Ag4Zn3 in I4/mmm, tetragonal by r2SCAN-L => N(E) within ~0.2 eV of EF 0.247 states/eV per atom
Al3Cu4 in I4/mmm, tetragonal, [001] axis strained by +1%, remaining dimensions unchanged by optPBE-vdW => N(E) within ~0.2 eV of EF 0.201 states/eV per atom
TaSi in Cmmm, orthorhombic by DFT-r2SCAN => N(E) within ~0.2 eV of EF 0.387 states/eV per atom, mean magnitude of the group velocity on the Fermi surface 8.814 10⁵ m/s
lanthanum antimonide in Pm-3m, cubic, at the lattice parameters of LaAs by HSE12s => N(E) within ~0.2 eV of EF 0.574 states/eV per atom, mean magnitude of the group velocity on the Fermi surface 4.795 10⁵ m/s
Na2TiN2 in P-3m1, trigonal by DFT-HSE06 => N(E) within ~0.2 eV of EF 0.151 states/eV per atom
Hf4MnCu in P4/mmm, tetragonal, -1% axial strain in the [100] direction by DFT-PBEsol => N(E) within ~0.2 eV of EF 1.274 states/eV per atom, spin polarization P close to the Fermi level -18.77 %, maximum spin magnetic moment on a single atom 0.341 μ_B, energy difference ΔE with respect to the unstrained lattice 0.890 meV atom⁻¹, uniaxial stress σ (positive in tension) -1.647 GPa
Nb3C4 in Immm, orthorhombic by WC => N(E) within ~0.2 eV of EF 0.469 states/eV per atom
hexagonal ZrO in P-62m, at 5 GPa by DFT-HSE06 => N(E) within ~0.2 eV of EF 0.016 states/eV per atom